CH₃CH₂OH* → CH₃CH₂O* + H* on Ru(0001) at a DMPD precoverage of 1.3 nm⁻², 1.59 nm² cell, dmpd: 2,4-dimethylpentadienyl by harmonic transition-state theory on rev-vdW-DF2 (remark: this method missed its lab check on clean surfaces' barriers) → log10 of the forward rate coefficient in s⁻¹ at 200 °C 8.7, log10 of the forward rate coefficient in s⁻¹ at 300 °C 9.4, log10 of the forward rate coefficient in s⁻¹ at 400 °C 9.9, base-10 logarithm of the per-site reverse rate constant in s⁻¹ at 300 °C and unit coverages 3.3
splitting of adsorbed Ir(cod) into adsorbed Ir(cyclo[CH₂CH₂CHCHCH₂CHCHCH]) and adsorbed H on iridium(100), cod: 1,5-cyclooctadiene by harmonic transition-state theory on r²SCAN+rVV10//rev-vdW-DF2 (remark: the same calculation in rev-vdW-DF2 missed its lab check on barriers) → log10 of the forward rate coefficient in s⁻¹ at 200 °C 4.2, log10 of the forward rate coefficient in s⁻¹ at 300 °C 5.7, log10 of the forward rate coefficient in s⁻¹ at 400 °C 6.8, base-10 logarithm of the per-site reverse rate constant in s⁻¹ at 300 °C and unit coverages 2.9
dissociation of adsorbed CH₃CH₂I to adsorbed CH₂CH₂I and H on Rh(111) with 1.9 preadsorbed acetylacetonate ligands per nm², 1.57 nm² cell, acac: acetylacetonate by harmonic transition-state theory on optB88-vdW//rev-vdW-DF2 (remark: the same calculation in rev-vdW-DF2 missed its lab check on clean surfaces' barriers) → log10 of the forward rate coefficient in s⁻¹ at 200 °C 2.0, log10 of the forward rate coefficient in s⁻¹ at 300 °C 3.8, log10 of the forward rate coefficient in s⁻¹ at 400 °C 5.0
reaction Mo(PhEt)2* → Mo(cyclo[C(CHCH3)CHCHCHCHCH])(PhEt)* + H* on Mo(110) precovered with 9.1 CO per nm², 1.75 nm² cell, PhEt: ethylbenzene by harmonic transition-state theory on RPBE//rev-vdW-DF2 (remark: includes a transfer of charge that depends on the cell, and is probably overstated; may be too fast, as any rise to the separated fragments isn't counted) → log10 of the forward rate coefficient in s⁻¹ at 200 °C -22.8, log10 of the forward rate coefficient in s⁻¹ at 300 °C -16.8, log10 of the forward rate coefficient in s⁻¹ at 400 °C -12.6